DFT results

According to DFT-r2SCAN, InTa₃ (space group P4/mmm) ((100)-plane biaxial strain: +2.4%) (remark: without LO-TO splitting) has a maximum zone-center phonon frequency (no LO-TO splitting) of 177 cm-1.